Calculated properties

TiAlN [I-4m2] was studied in PET-MAD-S 1.6 (machine-learned potential), where its isotropic shear modulus μ (Hill approximation) equals 62.84 GPa, its Hill Young's modulus E_H equals 166.9 GPa, its single-crystal elastic constant C11 equals 231.2 GPa, its single-crystal elastic constant C12 equals 109.6 GPa, its single-crystal elastic constant C13 equals 138.5 GPa and its single-crystal elastic constant C33 equals 218.1 GPa.